First-principles data

* α-quartz SiO2 (P3221), Hg on Si's site, net spin 1 μB at charge -1 and 0 μB at charge -2, in a metastable form at charge -1: HISS (remark: one vibration describes it poorly; such values missed their lab check) Huang-Rhys parameter for charge state -1, from the relaxed geometry of charge state -2 48, accepting-mode phonon energy ħΩ for charge state -1, along the -1/-2 configuration coordinate 16 meV, Huang-Rhys parameter for charge state -2, from the relaxed geometry of charge state -1 52, accepting-mode phonon energy ħΩ for charge state -2, along the -1/-2 configuration coordinate 19 meV, luminescence band width at 0 K for capture of an electron by the defect with charge -1 0.54 eV, emission linewidth at 0 K for hole capture by the -2 charge state 0.52 eV
* beta-Si3N4 (P63/m), C on N's site, on the N site with 3 Si neighbours at a mean 1.73 Å, net spin 0 μB at charge +1 and 1 μB at charge 0: HSE06 (remark: one vibration describes it poorly; such values missed their lab check) Huang-Rhys parameter for charge state +1, from the relaxed geometry of charge state 0 16, accepting-mode phonon energy ħΩ for charge state +1, along the +1/0 configuration coordinate 72 meV, Huang-Rhys parameter for charge state 0, from the relaxed geometry of charge state +1 76, accepting-mode phonon energy ħΩ for charge state 0, along the +1/0 configuration coordinate 44 meV, luminescence band width at 0 K for capture of an electron by the defect with charge +1 0.77 eV
* monoclinic hafnium(IV) oxide, mercury-on-hafnium substitution, net spin 0 μB at charge 0 and 1 μB at charge -1: DD-r²SCAN (remark: a lower electronic state was found; one vibration describes it poorly; such values missed their lab check) Huang-Rhys parameter for charge state 0, from the relaxed geometry of charge state -1 21, accepting-mode phonon energy ħΩ for charge state 0, along the 0/-1 configuration coordinate 76 meV, Huang-Rhys parameter for charge state -1, from the relaxed geometry of charge state 0 150, accepting-mode phonon energy ħΩ for charge state -1, along the 0/-1 configuration coordinate 27 meV
* diamond cubic Si (Fd-3m), Pt on Si's site next to interstitial H, net spin 0 μB at charge +1 and 1 μB at charge 0: HISS (remark: one vibration describes it poorly; such values missed their lab check) Huang-Rhys parameter for charge state +1, from the relaxed geometry of charge state 0 10, accepting-mode phonon energy ħΩ for charge state +1, along the +1/0 configuration coordinate 18 meV, Huang-Rhys parameter for charge state 0, from the relaxed geometry of charge state +1 17, accepting-mode phonon energy ħΩ for charge state 0, along the +1/0 configuration coordinate 13 meV, luminescence band width at 0 K for capture of an electron by the defect with charge +1 0.10 eV, emission linewidth at 0 K for hole capture by the 0 charge state 0.06 eV
* corundum (aluminum(III) oxide), iridium-on-aluminum substitution, net spin 2 μB at charge -2 and 1 μB at charge -3: HSE06 (remark: one charge is never the lowest (negative U); the spin is unsure; one vibration describes it poorly; such values missed their lab check) Huang-Rhys parameter for charge state -2, from the relaxed geometry of charge state -3 100, accepting-mode phonon energy ħΩ for charge state -2, along the -2/-3 configuration coordinate 22 meV, accepting-mode phonon energy ħΩ for charge state -3, along the -2/-3 configuration coordinate 30 meV, emission linewidth at 0 K for hole capture by the -3 charge state 0.57 eV